Simulation summary

BaRh2GaAs (space group I4mm)
functional: r2SCAN
(ρλ)_max (worst transport axis): 34.5 ×10⁻¹⁶ Ω m²

Pd2SnTe3 (space group P-3m1)
functional: r2SCAN+rVV10
(ρλ)_max (worst transport axis): 18.2 ×10⁻¹⁶ Ω m²

SrLa3Al8 (space group P3m1)
functional: r2SCAN
(ρλ)_max (worst transport axis): 22.1 ×10⁻¹⁶ Ω m²

Ti4Ru3Al (space group Pmmm)
functional: r2SCAN
(ρλ)_max (worst transport axis): 30.7 ×10⁻¹⁶ Ω m²

CaYPd2Al4 (space group Amm2)
functional: r2SCAN
(ρλ)_max (worst transport axis): 19.2 ×10⁻¹⁶ Ω m²

Cr5B3 (space group I4/mcm)
functional: r2SCAN
(ρλ)_max (worst transport axis): 8.88 ×10⁻¹⁶ Ω m²

Ca2GaAl2 (space group C2/m)
functional: r2SCAN
(ρλ)_max (worst transport axis): 62.7 ×10⁻¹⁶ Ω m²

Mg2CoPt9 (space group P4/mmm)
functional: r2SCAN
(ρλ)_max (worst transport axis): 14.0 ×10⁻¹⁶ Ω m²